Computed values

Calculations on GeV4Te8 (#216) with r2SCAN+rVV10 yield a volume magnetization μ0M of 0.25 T and a Fermi-level spin polarization of 92 %.